Calculated properties

crystal; case; functional; remark; ΔE_onset (O K-edge XAS, relative to the same atom without the defect) [eV]; shift of the intensity-weighted mean energy of the O K-edge absorption vs. the same atom with the defect absent [eV]
amorphous InGaZnO4; "O atom (neighbours Ga at 1.82 Å (which has 4 O), Ga at 1.84 Å (4 O), Zn at 2.05 Å (6 O); 2.88 Å from the defect) at an O vacancy (charge 0; the missing O was bonded to 2 Ga and 1 Zn; nearest metals Ga at 1.1 Å, Zn at 2.1 Å, Ga at 2.8 Å, Ga at 3.0 Å and Ga at 3.2 Å)"; r2SCAN with half a core hole; "such values missed their lab check; a learned potential made the glass"; -0.71; -0.53